Crystal & Space group & System & Functional & Remark & m$_{e}$* [m_e] \\
\hline
Zr$_{2}$Rb$_{2}$KCsF$_{12}$ & P3m1 & - & r²SCAN & - & 4.37 \\
scandium indium oxide ScInO$_{3}$ & R$\bar{3}$ & - & r²SCAN+rVV10 & - & 0.45 \\
In$_{4}$SeS$_{3}$ & Pm & - & GGA-PBEsol & - & 0.22 \\
GeCO$_{4}$ & Cc & - & GGA-PBE & doubtful & 0.86 \\
tungsten molybdenum oxide WMoO$_{6}$ & Pmn2$_{1}$ & - & r²SCAN & - & 0.77 \\
Cd9Zn2HgS12 & Cm & - & GGA-PBEsol & - & 0.12 \\
Al$_2$GaInO$_6$ & R3, #146 & - & LDA & - & 0.33 \\
chalcopyrite AgAlSe2 & I-42d & - & LDA & - & 0.12 \\
WSSe & Cm & atomically thin sheet, N = 2 layers & PBE+D3(BJ) & doubtful & 0.72 \\
CdGeBr6 & - & sheet & optB88-vdW & - & 1.53 \\
AgMg2GaSe4 & Pmn21 & - & GGA-PBEsol & - & 0.14 \\
SnSSe & Pmn2$_{1}$ & atomically thin sheet, 1-layer & PBE+D3(BJ) & doubtful & 0.34 \\